PET-OMat-S (machine-learned potential) gives SnBi in I-4m2 (remark: without LO-TO splitting) a top optical phonon of 75 cm⁻¹.
PBE predicts that Mn4N in Pm-3m (+1.2% biaxial strain in the (111) plane) (remark: doubtful) has a net moment of 0.3 μB per atom. In the lab, unstrained Mn4N (Pm-3m) shows a saturation moment per atom of 0.24 μB (0 K, magnetization).
r2SCAN gives Ni2PAs in Amm2 (Amm2 order with 61% unlike pairs) a density of states within about 0.4 eV of the Fermi level of 0.464 states/eV per atom.
PBE gives CsRbMnCl4 in I4mm (AFM, alternating (101) planes) a volume of 32 Å³ per atom.